Calculated properties

zinc-blende MgTe(110) surface, 9.2 Å thick film | r2SCAN | surface formation energy 0.38 J/m2
In3PAs2(100) surface in I-4m2, No. 119, 4.3 Å thick film | PBEsol | surface formation energy 0.49 J/m2
Ti(11-20) surface in P6/mmm, No. 191, 4.5 Å thick film | PBEsol | surface formation energy 2.13 J/m2 [experiment: Ti (phase not stated): mean surface energy 1.69 J/m² (at the melting point)]
ZrTiNbN3(010) surface in Imm2, No. 44, 6.6 Å thick film | SevenNet-0 (machine-learned potential) | surface formation energy 1.12 J/m2
NiCo2Ge2(11-20) surface in P3m1, No. 156, 3.8 Å thick film | PET-OMat-S (machine-learned potential) | surface formation energy 1.26 J/m2
Ni2GeSi(100) surface in Pmn21, No. 31, 5.1 Å thick film | PBE | surface formation energy 1.55 J/m2
Ga4AlAs5(100) surface in I-4, No. 82, 13.5 Å thick film | PBE+D4 (remark: doubtful: it includes the strain energy of another functional's geometry) | surface formation energy 1.15 J/m2
MgZnPI(11-20) surface in P3m1, No. 156, 4.3 Å thick film | optB88-vdW (remark: doubtful: it includes the strain energy of another functional's geometry) | surface formation energy 0.44 J/m2
CaTi2O5 in Pmmn, (010) surface, 5.9 Å film | MACE-MPA-0 (machine-learned potential) | surface formation energy 0.64 J/m2
orthorhombic MgSiN2(100) surface, 10.6 Å thick film | SevenNet-l3i5 (machine-learned potential) | surface formation energy 1.90 J/m2
TeS3 in Im-3m, (111) surface, 6.4 Å film | MACE-MPA-0 (machine-learned potential) | surface formation energy -0.20 J/m2
Pt2Mo-type VNi2(110) surface, 10.2 Å thick film | MACE-MPA-0 (machine-learned potential) | surface formation energy 2.27 J/m2
Ge2SiC(11-20) surface in P3m1, No. 156, 5.4 Å thick film | PET-MAD-S 1.6 (machine-learned potential) | surface formation energy 1.03 J/m2
CsYHgSe3 in Cmcm, (110) surface, 12.2 Å film | rev-vdW-DF2 (remark: doubtful: it includes the strain energy of another functional's geometry) | surface formation energy 0.46 J/m2
CaPd2As2(100) surface in I4/mmm, No. 139, 8.6 Å thick film | WC (remark: doubtful: it includes the strain energy of another functional's geometry) | surface formation energy 0.90 J/m2
PdBiSb(110) surface in P-1, No. 2, 9.4 Å thick film | PET-OMat-S (machine-learned potential) | surface formation energy 0.40 J/m2